Calculated properties

bare cubic TaN(100), distorted, reaction MoO2Cl* → MoO2* + Cl* (further dissociation; following MoO2Cl2 → MoO2Cl* + Cl*; the grafted Mo is bonded to one N and one Ta of the surface), 1.54 nm² cell / r2SCAN+rVV10 (remark: its electronic state is in doubt; other bonds change too; the ideal slab's distortion is peculiar to this cell; the saddle covers only a later part of the step; the saddle may be that of another motion; the starting surface has a lower form) / Bader charge of the reacting Ta atom at the transition state 2.32 e / Bader charge of the reacting Mo atom at the transition state 0.83 e / Bader charge of the reacting Cl atom at the transition state -0.67 e